DFT results

* (101) surface of α-cristobalite SiO2 with a single-silanol density of 4.9 nm⁻², C atom (bonded to 3 H and Al; one of 5 alike) of intact adsorbed Al2Me6, coverage = 0.61/nm2: r2SCAN ΔSCF on r2SCAN+rVV10 geometries (remark: its lab check passed, but had no case like this; partly dissociated, with a bond stretched by over 18%) C 1s binding energy (referenced to the vacuum level of the adsorbate-free surface, calibrated to one measured line) 288.71 eV